Computed values

When AlB4Sb3As2 (R3m, #160) is calculated with WC, the density of states within about 0.2 eV of the Fermi level is 0.184 states/eV per atom.
We ran HSE06+D3 on Mo3S4Se2 (Cm, #8) (under biaxial strain of -1.5% in the (001) plane) and found that its lattice constant a is 15.41 Å, its lattice constant b is 3.131 Å, its lattice constant c is 7.350 Å, its density is 5.855 g/cm³, its mean distance to the nearest neighbour is 2.401 Å and its shortest distance from Mo to its first shell of neighbours is 2.374 Å.
We ran HISS on KAgMnCl6 (P312, #149) and found that its volume is 28.8 Å³ per atom.
When BaTa7O9 (P4/mmm, #123) is calculated with PET-OMAD-S (machine-learned potential) (remark: without LO-TO splitting), the highest zone-center phonon is 579 cm⁻¹.
We ran PET-OMat-S (machine-learned potential) on Ca4AuCu3 (Pmm2, #25) and found that its bulk modulus is 40 GPa.
We ran rev-vdW-DF2 on K2Ga2S3Se (R3m, #160) and found that its density of states within about 0.2 eV of the Fermi level is 0.627 states/eV per atom.
When nitronium nitrate (N2O5) (P6_3/mmc, #194) (external pressure of 2 GPa) is calculated with LMBJ (remark: doubtful), the hole mass (harmonic mean over directions) is 5.545 m_e.
We ran PET-MAD-S 1.6 (machine-learned potential) on Zr3CuP (Cmcm) and found that its shear modulus (Hill average) is 45.39 GPa, its Young's modulus (Hill average) is 121.0 GPa, its Poisson's ratio (Hill average) is 0.333, its longitudinal speed of sound in a polycrystal is 5.407 km/s, its transverse speed of sound in a polycrystal is 2.704 km/s and its elastic Debye temperature is 334.4 K.